Calculated properties

Task: estimate the HSE06 + spin-orbit coupling result for holes in Li2PtF6 [P42/mnm] (remark: The holes are so heavy that they may hop rather than move in bands, which the calculation assumes).
Answer: S (900 K, doping 1e+18 cm⁻³) 859 μV K⁻¹, S (900 K, doping 1e+19 cm⁻³) 661 μV K⁻¹, S (900 K, doping 1e+20 cm⁻³) 462 μV K⁻¹ and S (900 K, doping 1e+21 cm⁻³) 260 μV K⁻¹

Q: What does HSE06 + spin-orbit coupling give for conduction-band electrons in tetragonal GaRh₂Nb₂Sb [I4̄2d, #122]?
A: The S (900 K, doping 1e+18 cm⁻³) is -521 μV K⁻¹, the S (900 K, doping 1e+19 cm⁻³) is -399 μV K⁻¹, the S (900 K, doping 1e+20 cm⁻³) is -212 μV K⁻¹ and the S (900 K, doping 1e+21 cm⁻³) is -70 μV K⁻¹.

Task: estimate the r2SCAN + spin-orbit coupling result for holes in La3AgGeS7 [P63].
Answer: S (900 K, doping 1e+18 cm⁻³) 734 μV K⁻¹, S (900 K, doping 1e+19 cm⁻³) 536 μV K⁻¹, S (900 K, doping 1e+20 cm⁻³) 339 μV K⁻¹ and S (900 K, doping 1e+21 cm⁻³) 148 μV K⁻¹

Q: What does r2SCAN + spin-orbit coupling give for hole-type charge carriers in antifluorite Rb₂O?
A: The S (900 K, doping 1e+18 cm⁻³) is 935 μV K⁻¹, the S (900 K, doping 1e+19 cm⁻³) is 737 μV K⁻¹, the S (900 K, doping 1e+20 cm⁻³) is 539 μV K⁻¹ and the S (900 K, doping 1e+21 cm⁻³) is 340 μV K⁻¹.

Q: What does r2SCAN + spin-orbit coupling give for conduction-band electrons in orthorhombic Ti₂ZrN₄ [Cmcm, #63] (remark: The undoped crystal's own electrons and holes change the coefficient by 10 μV/K or more up to 10²⁰ per cm³ at 300 K, up to 10²¹ at 600 K and up to 10²¹ at 900 K, and the second set's often at heavier doping and lower temperature too. Those values, of which some even have their sign reversed, hang on the overlap, and on giving electrons and holes the same relaxation time. r2SCAN can close a real gap. HSE06 gives these bands no gap)?
A: The S (900 K, doping 1e+18 cm⁻³) is 4 μV K⁻¹, the S (900 K, doping 1e+19 cm⁻³) is 4 μV K⁻¹, the S (900 K, doping 1e+20 cm⁻³) is 0 μV K⁻¹ and the S (900 K, doping 1e+21 cm⁻³) is -38 μV K⁻¹.

Q: What does HSE06 + spin-orbit coupling give for conduction-band electrons in orthorhombic ZnSeO₃ [Pnma, #62]?
A: The S (900 K, doping 1e+18 cm⁻³) is -743 μV K⁻¹, the S (900 K, doping 1e+19 cm⁻³) is -544 μV K⁻¹, the S (900 K, doping 1e+20 cm⁻³) is -348 μV K⁻¹ and the S (900 K, doping 1e+21 cm⁻³) is -163 μV K⁻¹.

Task: estimate the r2SCAN + spin-orbit coupling result for electrons in tetragonal CaTiO3 [I4/mcm].
Answer: S (900 K, doping 1e+18 cm⁻³) -776 μV K⁻¹, S (900 K, doping 1e+19 cm⁻³) -578 μV K⁻¹, S (900 K, doping 1e+20 cm⁻³) -380 μV K⁻¹ and S (900 K, doping 1e+21 cm⁻³) -187 μV K⁻¹

Q: What does r2SCAN + spin-orbit coupling give for hole-type charge carriers in orthorhombic CuNa₂P [Cmcm, #63] (remark: The undoped crystal's own electrons and holes change the coefficient by 10 μV/K or more up to 10¹⁹ per cm³ at 900 K, and the second set's often at heavier doping and lower temperature too. Those values hang on the gap, and on giving electrons and holes the same relaxation time. r2SCAN usually makes a gap too narrow. HSE06 gives these bands a gap of 1.31 eV)?
A: The S (900 K, doping 1e+18 cm⁻³) is 142 μV K⁻¹, the S (900 K, doping 1e+19 cm⁻³) is 516 μV K⁻¹, the S (900 K, doping 1e+20 cm⁻³) is 335 μV K⁻¹ and the S (900 K, doping 1e+21 cm⁻³) is 148 μV K⁻¹.

Task: estimate the HSE06 + spin-orbit coupling result for conduction-band electrons in monoclinic RbH₂PO₄·H₂O [P2₁/c, #14].
Answer: S (900 K, doping 1e+18 cm⁻³) -548 μV K⁻¹, S (900 K, doping 1e+19 cm⁻³) -351 μV K⁻¹ and S (900 K, doping 1e+20 cm⁻³) -167 μV K⁻¹

Task: estimate the r2SCAN + spin-orbit coupling result for electrons in TiSnO4 [I41md].
Answer: S (900 K, doping 1e+18 cm⁻³) -670 μV K⁻¹, S (900 K, doping 1e+19 cm⁻³) -472 μV K⁻¹, S (900 K, doping 1e+20 cm⁻³) -279 μV K⁻¹ and S (900 K, doping 1e+21 cm⁻³) -119 μV K⁻¹

Task: estimate the r2SCAN + spin-orbit coupling result for electrons in matlockite (PbClF) [P4/nmm].
Answer: S (900 K, doping 1e+18 cm⁻³) -586 μV K⁻¹, S (900 K, doping 1e+19 cm⁻³) -390 μV K⁻¹, S (900 K, doping 1e+20 cm⁻³) -214 μV K⁻¹ and S (900 K, doping 1e+21 cm⁻³) -124 μV K⁻¹

Q: What does r2SCAN + spin-orbit coupling give for hole-type charge carriers in orthorhombic TaBa₂O₃N [Cmcm, #63]?
A: The S (900 K, doping 1e+18 cm⁻³) is 626 μV K⁻¹, the S (900 K, doping 1e+19 cm⁻³) is 429 μV K⁻¹, the S (900 K, doping 1e+20 cm⁻³) is 232 μV K⁻¹ and the S (900 K, doping 1e+21 cm⁻³) is 61 μV K⁻¹.

Q: What does r2SCAN + spin-orbit coupling give for hole-type charge carriers in rhombohedral K₂PbS₂O₈ [R3̄m, #166]?
A: The S (900 K, doping 1e+18 cm⁻³) is 800 μV K⁻¹, the S (900 K, doping 1e+19 cm⁻³) is 601 μV K⁻¹, the S (900 K, doping 1e+20 cm⁻³) is 403 μV K⁻¹ and the S (900 K, doping 1e+21 cm⁻³) is 202 μV K⁻¹.

Q: What does r2SCAN + spin-orbit coupling give for conduction-band electrons in orthorhombic CsLi₂N₃H₆ [Cmcm, #63]?
A: The S (900 K, doping 1e+18 cm⁻³) is -544 μV K⁻¹, the S (900 K, doping 1e+19 cm⁻³) is -347 μV K⁻¹ and the S (900 K, doping 1e+20 cm⁻³) is -164 μV K⁻¹.

Q: What does r2SCAN + spin-orbit coupling give for conduction-band electrons in orthorhombic ordered Ba₀.₅Sr₁.₅Si [Pmc2₁, #26] (remark: The undoped crystal's own electrons and holes change the coefficient by 10 μV/K or more up to 10¹⁸ per cm³ at 600 K and up to 10¹⁹ at 900 K, and the second set's often at heavier doping and lower temperature too. Those values hang on the gap, and on giving electrons and holes the same relaxation time. r2SCAN usually makes a gap too narrow. HSE06 gives these bands a gap of 0.56 eV)?
A: The S (900 K, doping 1e+18 cm⁻³) is -148 μV K⁻¹, the S (900 K, doping 1e+19 cm⁻³) is -219 μV K⁻¹, the S (900 K, doping 1e+20 cm⁻³) is -146 μV K⁻¹ and the S (900 K, doping 1e+21 cm⁻³) is -84 μV K⁻¹.

Task: estimate the HSE06 + spin-orbit coupling result for conduction-band electrons in orthorhombic Sc₂SeS₂ [Immm, #71].
Answer: S (900 K, doping 1e+18 cm⁻³) -683 μV K⁻¹, S (900 K, doping 1e+19 cm⁻³) -486 μV K⁻¹, S (900 K, doping 1e+20 cm⁻³) -301 μV K⁻¹ and S (900 K, doping 1e+21 cm⁻³) -148 μV K⁻¹